Simulation summary

| compound | space group | case | theory | result |
|---|---|---|---|---|
| OsSbP | Pmn2₁, #31 | - | PBEsol | lowest zone-centre optic mode frequency (negative when imaginary) 99.29 1/cm |
| Pb₄SnSe₅ | R3̄m, #166 | - | WC | computed smallest direct gap 0.195 eV |
| Ta3W2Mo | Cmmm | - | r²SCAN | lattice parameter along the a axis 4.574 angstrom; b-axis lattice constant 13.67 angstrom; cell length c 6.445 angstrom; D_calc 16.59 g cm⁻³; average nearest-neighbor distance 2.787 angstrom; minimum distance from W to its nearest neighbors 2.789 angstrom |
| Ir₄Cu₃Al | I4/mmm, #139 | - | HSE12s | computed band-gap energy 0.00 eV |
| MoW2Al6 | C222 | - | OFR2 | spectral reflectance at 589 nm 45.53 %; refractive index n (λ = 589 nm) 2.179; Im(ñ) at 589 nm 2.428; refractive index n (λ = 193 nm) 2.037; Im(ñ) at 193 nm 3.216 |
| Ga₃SbSTe₅ | R3m, #160 | - | r2SCAN+D3(BJ) | mean atomic volume 26.6 Å^3/atom |
| CrCoCuCd | P4/nmm, #129 | - | PBEsol+DMFT | largest persistent d-electron local moment in the paramagnet 3.330 Bohr magnetons; largest instantaneous d-shell moment m_inst 3.628 Bohr magnetons |
| Sr₂LuBiO₆ | C2/m, #12 | ε_biax = -1.6% in the (010) plane | r²SCAN | mean atomic volume 14.4 Å^3/atom |